DFT results

DFT (PBEsol) run on Al₉PtMo₂ (space group R3, rhombohedral), Ga_Al (site 3 of 5), on 1 of 36 sublattice sites finished: D(E) averaged from about 0.4 eV below to about 0.4 eV above E_F = 0.405 states/eV per atom
HSEsol run on W3MoGe2Si6 (space group C2/m), As substituting for Si (next to 3 Mo, 5 Si and 2 W), 1 in 18 finished: D(E) averaged from about 0.4 eV below to about 0.4 eV above E_F = 0.122 states/eV per atom
DFT (r2SCAN) run on Fe₃MgC (space group Pm3̄m, cubic) finished: D(E) averaged from about 0.4 eV below to about 0.4 eV above E_F = 0.814 states/eV per atom, near-E_F spin polarization = -59.35 %, largest local magnetic moment (spin contribution) = 2.429 μB
r²SCAN+SOC run on MoTiSiC₃ (space group P3m1, trigonal), neutral Mo_Ti (site 1 of 2), supercell of 48 atoms finished: D(E) averaged from about 0.4 eV below to about 0.4 eV above E_F = 0.336 states/eV per atom
MVS run on ZnYGe (space group P6₃/mmc, hexagonal), In_Zn, dopant: In, 25% finished: D(E) averaged from about 0.4 eV below to about 0.4 eV above E_F = 0.288 states/eV per atom
hybrid DFT (HSE06) run on Pt₂WMg (space group P4/mmm, tetragonal) finished: D(E) averaged from about 0.4 eV below to about 0.4 eV above E_F = 0.398 states/eV per atom
DFT (PBEsol) run on Zn₂Rh₂Ba (space group I4/mmm, tetragonal) finished: D(E) averaged from about 0.4 eV below to about 0.4 eV above E_F = 0.593 states/eV per atom
hybrid DFT (HSE06) run on InPdSr (space group Pnma, orthorhombic) finished: D(E) averaged from about 0.4 eV below to about 0.4 eV above E_F = 0.398 states/eV per atom
hybrid DFT (HSE06) run on ordered ZrW₀.₅Mo₀.₅C₂ (space group P2/m, monoclinic), neutral V_Mo, supercell of 32 atoms finished: D(E) averaged from about 0.4 eV below to about 0.4 eV above E_F = 0.241 states/eV per atom
HSEsol run on Al₅FeHf (space group P4/mmm, tetragonal), Zn_Fe, on 1 of 4 sublattice sites finished: D(E) averaged from about 0.4 eV below to about 0.4 eV above E_F = 0.274 states/eV per atom
DFT (r2SCAN) run on La3Ag2Al7 (space group R-3m), neutral Al vacancy (6-fold site), 48-atom cell finished: D(E) averaged from about 0.4 eV below to about 0.4 eV above E_F = 0.431 states/eV per atom
hybrid DFT (HSE06) run on Ge4Si5C3 (space group P3m1), neutral Si vacancy (site 4 of 5), 48-atom cell finished: D(E) averaged from about 0.4 eV below to about 0.4 eV above E_F = 0.098 states/eV per atom
DFT (PBEsol) run on Sr3RuO6 (space group R-3) finished: D(E) averaged from about 0.4 eV below to about 0.4 eV above E_F = 0.400 states/eV per atom, near-E_F spin polarization = 80.82 %, largest local magnetic moment (spin contribution) = 1.137 μB
MS1 run on SnPtTa₆ (space group Pm3̄, cubic), neutral V_Pt, supercell of 32 atoms finished: D(E) averaged from about 0.4 eV below to about 0.4 eV above E_F = 1.054 states/eV per atom
AM05 run on Hf2WIrO8 (space group Cmm2), neutral Hf vacancy (site 1 of 2), 24-atom cell finished: D(E) averaged from about 0.4 eV below to about 0.4 eV above E_F = 0.397 states/eV per atom
HISS run on Sr2IrRh4Sb3 (space group P-4m2), neutral Ir-on-Sb antisite (4-fold site), 30-atom cell finished: D(E) averaged from about 0.4 eV below to about 0.4 eV above E_F = 0.524 states/eV per atom
WC run on UPtGa5 (space group P4/mmm), Al substituting for Ga (12-fold site), 20% Al (remark: not the ground state) finished: D(E) averaged from about 0.4 eV below to about 0.4 eV above E_F = 0.956 states/eV per atom, near-E_F spin polarization = 34.63 %, total spin moment m_s of the cell = 0.741 μB, largest local magnetic moment (spin contribution) = 0.721 μB
vdW-DF2 run on IrMgO₄ (space group Pnc2, orthorhombic), P_O (next to 2 Ir and 1 Mg), on 1 of 16 sublattice sites finished: D(E) averaged from about 0.4 eV below to about 0.4 eV above E_F = 0.634 states/eV per atom
HSEsol run on ordered Ga₀.₄Al₀.₆ (space group R3̄m, rhombohedral), Pb_Al (next to 6 Al and 6 Ga), on 1 of 21 sublattice sites finished: D(E) averaged from about 0.4 eV below to about 0.4 eV above E_F = 0.326 states/eV per atom
r²SCAN+SOC run on InPt₃La₂Ge₄ (space group P4̄m2, tetragonal) finished: D(E) averaged from about 0.4 eV below to about 0.4 eV above E_F = 0.317 states/eV per atom
DFT (r2SCAN) run on Bi₂Sn₃Au₃Sb (space group P1, triclinic) finished: D(E) averaged from about 0.4 eV below to about 0.4 eV above E_F = 0.439 states/eV per atom, mixing enthalpy with respect to R3 AuSnSb and R3 AuSnBi = -1.819 meV per atom
r²SCAN+SOC run on Ta₄N₅ (space group I4/m, tetragonal), B_N (5-fold site), on 1 of 20 sublattice sites finished: D(E) averaged from about 0.4 eV below to about 0.4 eV above E_F = 0.174 states/eV per atom
DFT (PBEsol) run on ZnAg₂Ca₃ (space group Cmmm, orthorhombic), neutral V_Ag, supercell of 24 atoms finished: D(E) averaged from about 0.4 eV below to about 0.4 eV above E_F = 0.720 states/eV per atom
DFT (r2SCAN) run on In₂Mg₃Ca₃ (space group P6̄2m, hexagonal) finished: D(E) averaged from about 0.4 eV below to about 0.4 eV above E_F = 0.581 states/eV per atom
DFT (r2SCAN) run on Mn₃Si₄ (space group I4/mmm, tetragonal), Zn_Si (next to 8 Mn and 6 Si), on 1 of 20 sublattice sites (remark: doubtful: the cells may be in different spin or electronic states, so their differences needn't come from the stated change) finished: D(E) averaged from about 0.4 eV below to about 0.4 eV above E_F = 0.301 states/eV per atom, near-E_F spin polarization = -37.23 %, total spin moment m_s of the cell = 6.162 μB, largest local magnetic moment (spin contribution) = 1.930 μB
r²SCAN+SOC run on β-MoGe2 (space group I4/mmm), Sc substituting for Ge, 1 in 18 finished: D(E) averaged from about 0.4 eV below to about 0.4 eV above E_F = 0.280 states/eV per atom
DFT (r2SCAN) run on Au₅Ag₃Ti₆ (space group Amm2, orthorhombic) (remark: doubtful) finished: D(E) averaged from about 0.4 eV below to about 0.4 eV above E_F = 0.538 states/eV per atom
DFT (r2SCAN) run on TiW₃Ta₂C₆ (space group P4mm, tetragonal), Sn_Ta (site 2 of 2), on 1 of 8 sublattice sites finished: D(E) averaged from about 0.4 eV below to about 0.4 eV above E_F = 0.360 states/eV per atom
r²SCAN+SOC run on V2MoRu (space group P4/mmm), neutral V vacancy, 32-atom cell finished: D(E) averaged from about 0.4 eV below to about 0.4 eV above E_F = 0.630 states/eV per atom
DFT (r2SCAN) run on Al₁₆Rh₇Ti₆ (space group Fm3̄m, cubic), Au_Rh (site 1 of 2), on 1 of 7 sublattice sites finished: D(E) averaged from about 0.4 eV below to about 0.4 eV above E_F = 0.397 states/eV per atom
DFT (PBEsol) run on Ga₆Y₂As₇N (space group Amm2, orthorhombic) finished: D(E) averaged from about 0.4 eV below to about 0.4 eV above E_F = 0.216 states/eV per atom
hybrid DFT (HSE06) run on Ni₂IrGe (space group P4/mmm, tetragonal) finished: D(E) averaged from about 0.4 eV below to about 0.4 eV above E_F = 0.464 states/eV per atom